[r²SCAN] CaAg2Au4Ge [R-3m]: R at λ = 450 nm = 71 %, R at λ = 550 nm = 67 %, R at λ = 633 nm = 71 %, R at λ = 650 nm = 72 %
[r²SCAN] W3Ni2Ir2 [Cmmm]: interband imaginary permittivity ε″ at 3 eV = 23, interband imaginary permittivity ε″ at 5 eV = 13
[r²SCAN] Sc2RuAl3 [P63/mmc]: intraband plasma frequency = 2.35 eV, Fermi velocity vF (rms) = 2.38 ×10⁵ m/s, bulk resistivity × electron mean free path = 24.1 ×10⁻¹⁶ Ω m², minimum plasma energy ħω_p = 2.31 eV, maximum plasma frequency = 2.42 eV, ρλ along the most favorable axis = 23.1 ×10⁻¹⁶ Ω m²
[r²SCAN] ZrAg4 [I4/m]: nearest-neighbour spacing d(Ag–Ag) = 2.92 Å, nearest-neighbour Zr–Ag distance = 2.93 Å
[HSE] Ba7ZnBi2O2 [I4/mmm]: calculated bandgap energy = 0.00 eV
[r²SCAN] CaTaVIr2 [I-4m2]: (ρλ)_max (worst transport axis) = 18.9 ×10⁻¹⁶ Ω m²
[r²SCAN] Sc3Co6Si2 [Im-3m]: average Bader volume of Sc = 11.6 Å^3, average Bader volume of Co = 13.2 Å^3, average Bader volume of Si = 17.0 Å^3
[HSE] La2Bi7O14 [P1]: max abs(m) in O atomic spheres = 0.18 μ_B
[r²SCAN] ScAgGa6 [Cmmm]: R at λ = 450 nm = 73 %, R at λ = 550 nm = 76 %, R at λ = 633 nm = 77 %, R at λ = 650 nm = 77 %
[r²SCAN] Pt2MnIn [I4/mmm]: ε1 at 633 nm = -0.53, imaginary permittivity ε″ at 633 nm = 17
[r²SCAN] BaLa2O4 [Cmcm]: n-type DOS effective mass = 0.79 m0, Nc at 300 K = 1.8e+19 cm⁻³, gap to the next-higher conduction band = 0.29 eV, hole eff. mass = 2.0 m0, valence band DOS mass = 4.4 m0, effective DOS Nv (T = 300 K) = 2.3e+20 cm⁻³
[r2SCAN+rVV10 shifted to the HSE06 gap] C18H13FO2 [P21]: photon energy hν at the 1 per micron onset of direct absorption = 2.87 eV, calculated onset energy in excess of the band gap Eg = 0.03 eV, photon energy hν at the 10 per micron onset of direct absorption = 3.68 eV, absorption coefficient at 589 nm from direct transitions = 0.00 per μm, photovoltaic efficiency limit of a 0.5 μm film from direct optical transitions = 4.9 %
[r²SCAN] MgNi9Al2 [P4/mmm]: calculated bandgap energy = 0.00 eV
[r²SCAN] ScFeCo2C [P4/mmm]: magnetic moment = 0.00 μ_B/atom
[r²SCAN] Na3Gd(PO4)2 [P-1]: valence band edge splitting ΔEv between spin channels = 0.04 eV, energy separation between the spin-up and spin-down conduction band minima = 0.93 eV
[r2SCAN + SOC] RbKPdSe2 [Imm2]: spin splitting ΔEVB = 9 meV, CB spin splitting = 3 meV